DFT results

TiSi2 (Fddd), neutral Si vacancy, rich limits set by the pure elements or spontaneous vacancies, ignoring other compounds by r2SCAN meta-GGA (remark: not checked against measurements) -> defect formation energy (Ti-rich) 1.67 eV, defect formation energy (Si-rich) 2.46 eV
SiI<sub>2</sub>CH<sub>3</sub>/Cu(111) by optB88-vdW//rev-vdW-DF2 (remark: the same calculation in rev-vdW-DF2 missed its lab check; some starts fell apart, so it may be short-lived) -> E<sub>f</sub> (vs. CH<sub>4</sub>(g), SiH<sub>4</sub>(g), HI(g), H<sub>2</sub>(g)) -1.74 eV
C(CC)CHCH(O)CHCHCH ring adsorbed on Mo(111) by optB88-vdW//rev-vdW-DF2 (remark: the same calculation in rev-vdW-DF2 missed its lab check) -> E<sub>f</sub> [CH<sub>4</sub>(g)/H<sub>2</sub>O(g)/H<sub>2</sub>(g) reference] 6.61 eV
an N vacancy near the interface of SiO2 on Si3N4, 1.8 Å into the amorphous Si3N4 from interface 1, at a site bonded to 3 Si, Fermi level at the VBM of amorphous Si3N4, against N2 molecules by r2SCAN meta-GGA (remark: one site in one model; not checked against measurements) -> defect formation energy in charge state -1 6.22 eV
Al(CH<sub>3</sub>)<sub>3</sub>Cl* on Al-terminated Al<sub>3</sub>Ta(110) by optB88-vdW//rev-vdW-DF2 (remark: the same calculation in rev-vdW-DF2 missed its lab check) -> energy of formation from Al(s), CH<sub>4</sub>(g), HCl(g) and H<sub>2</sub>(g) -0.76 eV
O-site vacancy in 1:2 In:Zn amorphous oxide (cation atomic ratio), mean over sites, E<sub>F</sub> = E<sub>c</sub>, versus ½O<sub>2</sub> by r2SCAN meta-GGA (remark: a learned potential made the glass; not checked against measurements; some of its traps are shallow in r2SCAN, and may ionise in a larger cell) -> formation energy in charge state 0 3.37 eV
cyclo[CH(SiI2)CHCHCHCH] adsorbed on Si-terminated hexagonal MoSi2(10-11) by RPBE//rev-vdW-DF2 (remark: the same calculation in rev-vdW-DF2 missed its lab check; the surface itself rearranges; some starts fell apart, so it may be short-lived) -> E<sub>f</sub> (vs. HI(g), SiH<sub>4</sub>(g), CH<sub>4</sub>(g), H<sub>2</sub>(g)) 5.47 eV
CH adsorbed on N/Ti-terminated TiN(100) by RPBE//rev-vdW-DF2 (remark: the same calculation in rev-vdW-DF2 missed its lab check) -> formation energy w.r.t. CH<sub>4</sub>(g) + H<sub>2</sub>(g) 2.87 eV
single H<sub>2</sub> molecule in an interstitial position in amorphous 2:1 In-Ga oxide, averaged over sites bordering voids, Fermi level at the bottom of the conduction band, H<sub>2</sub> gas as reference by HSE06 (relaxed in HSE06) (remark: a learned potential made the glass; not checked against measurements) -> defect formation energy ΔE<sub>f</sub> (charge state 0, H<sub>2</sub> not dissociated) 0.39 eV
SiCl<sub>2</sub>OCH(CH<sub>3</sub>)<sub>2</sub> adsorbed on the Si/Ti-terminated Ti<sub>5</sub>Si<sub>3</sub>(0001) surface by RPBE//rev-vdW-DF2 (remark: the same calculation in rev-vdW-DF2 missed its lab check; the program warned about an electronic state) -> ΔE<sub>f</sub> (references: CH<sub>4</sub>(g), H<sub>2</sub>O(g), SiH<sub>4</sub>(g), HCl(g), H<sub>2</sub>(g)) -0.91 eV
CH3CH2CH2 adsorbed on Ru(10-15) by RPBE//rev-vdW-DF2 (remark: the same calculation in rev-vdW-DF2 missed its lab check) -> formation energy w.r.t. CH<sub>4</sub>(g) + H<sub>2</sub>(g) 2.07 eV
Ti(CH3)2Cl2 adsorbed on Al-terminated γ-TiAl(110) by RPBE//rev-vdW-DF2 (remark: the same calculation in rev-vdW-DF2 missed its lab check) -> energy of formation from Ti(s), CH<sub>4</sub>(g), HCl(g) and H<sub>2</sub>(g) -1.91 eV